formula; symmetry; system; functional; remark; electron v_d,max [10⁷ cm/s]
K2GeAs2; Ibam, no. 72; bands: hse06, direction: fastest, kelvin: 300, field: 40, length: 50, mass: 0.4; ensemble Monte Carlo (on r2SCAN's valleys corrected by HSE06, with an input set by hand); with an input chosen by hand, with couplings borrowed from higher states, still rising where the simulation ends; 0.27